Calculated properties

- (10-10) Zn2Ni6Ge surface (space group P-62m), 17.6 Å slab: r2SCAN+rVV10 density of electronic states g(E) within roughly 0.2 eV on either side of the Fermi level 0.759 states/eV per atom
- (110) AlMoTi2 surface (space group P4/mmm), 6.8 Å slab: HSE06 hybrid DFT density of electronic states g(E) within roughly 0.2 eV on either side of the Fermi level 0.730 states/eV per atom
- (110) CsCl-type PdCa surface, 12.3 Å slab: HISS (remark: doubtful) density of electronic states g(E) within roughly 0.2 eV on either side of the Fermi level 0.332 states/eV per atom
- MnTiSe4 (space group C2/m): vdW-DF2 density of electronic states g(E) within roughly 0.2 eV on either side of the Fermi level 0.410 states/eV per atom, spin polarization around the Fermi energy -22.49 %, highest spin magnetic moment among all atomic sites 2.726 μ_B
- (110) Ge4C surface (space group C2/m), 7.2 Å slab: AM05 density of electronic states g(E) within roughly 0.2 eV on either side of the Fermi level 0.189 states/eV per atom
- AlCr4V, (101)-oriented slab, thickness ≈ 8 Å, Fe substituted for the outermost Cr: GGA-PBEsol density of electronic states g(E) within roughly 0.2 eV on either side of the Fermi level 0.996 states/eV per atom, spin polarization around the Fermi energy -1.07 %, highest spin magnetic moment among all atomic sites 2.131 μ_B
- AlAu2Ti (space group P4/mmm): GGA-PBEsol density of electronic states g(E) within roughly 0.2 eV on either side of the Fermi level 0.617 states/eV per atom, mean Fermi velocity ⟨v_F⟩ 4.945 10⁵ m/s, spin polarization around the Fermi energy 0.50 %, highest spin magnetic moment among all atomic sites 0.607 μ_B
- (10-10) Pd2RhY3Mg3 surface (space group P-62m), 6.3 Å slab: GGA-PBEsol (remark: doubtful) density of electronic states g(E) within roughly 0.2 eV on either side of the Fermi level 0.687 states/eV per atom